Calculated properties

## tetragonal CoPdPt2(111) slab (P4/mmm)
RPBE results
remark: on (111), nearest to Co
barrier to splitting gaseous O2 in RPBE: 0.06 eV